Simulation summary

Within WC, the Lu-Cu compound LuCu5 (P6/mmm, hexagonal) (keeping the LuNi5 lattice) is found to have a DOS within ~0.2 eV of E_F of 0.499 states/eV per atom.
Ba2GeF8 (C2/m) was studied in WC (remark: doubtful: it includes the strain energy of another functional's geometry), where its formation energy per atom equals -3.44 eV atom⁻¹.
A sheet of ordered NbS1.5Te0.5 (uniaxial ε = -1.6% along the shortest lattice translation) was studied in r²SCAN, where its DOS within ~0.2 eV of E_F equals 0.780 states/eV per atom, its ΔE vs. the undeformed cell equals 2.116 meV/atom and its uniaxial stress as force per unit width (positive for tension) equals -0.751 N/m.
Within HSE, Li2MoTe4 (lithium molybdenum telluride) (I-42m, tetragonal) (at 4 GPa) is found to have a calculated lowest direct bandgap of 0.863 eV.
ZrMnO4 (zirconium manganese oxide) (P2_1/c, monoclinic) (at 1.5 GPa) was studied in GGA-PBEsol, where its orientationally averaged effective hole mass (harmonic average) equals 2.333 m₀ and its largest on-site spin moment equals 2.609 μB.
BaSiCl6 (Fm-3m, cubic) was studied in GGA-PBEsol, where its formation energy per atom equals -1.55 eV atom⁻¹.
the Pt-Cu-Al compound Pt3CuAl2 (P3m1, trigonal) was studied in r²SCAN, where its DOS within ~0.2 eV of E_F equals 0.401 states/eV per atom, its G_H equals 54.27 GPa, its Hill-averaged Young's modulus equals 148.1 GPa, its single-crystal elastic constant C11 equals 242.1 GPa, its single-crystal elastic constant C12 equals 152.0 GPa and its single-crystal elastic constant C13 equals 132.0 GPa.
Within SCAN, the Mo-Cr-Al compound MoCr4Al (F-43m, cubic) (uniaxial strain ε = -0.75% along [110]) is found to have a calculated E_gap of 0.00 eV.